Computed values

RhPtGaAl [P4mm] by r2SCAN meta-GGA (remark: elastically unstable) → ρ 11.7 g/cm^3
AlZnRh2Co2Ti2 [P-4m2, #115] by r2SCAN meta-GGA → magnetic moment 0.00 μB/atom
Sc-Co-Ga compound ScCo2Ga [Fm-3m, #225] by r2SCAN meta-GGA → ε″ (interband, 0.5 eV) 45, ε″ (interband, 0.75 eV) 25, ε″ (interband, 1 eV) 22, ε″ (interband, 1.25 eV) 20, ε″ (interband, 1.5 eV) 20, ε″ (interband, 2 eV) 20
Nb-Ag-Au compound NbAgAu4 [P4/mmm, #123] by r2SCAN meta-GGA → calculated bandgap energy 0.00 eV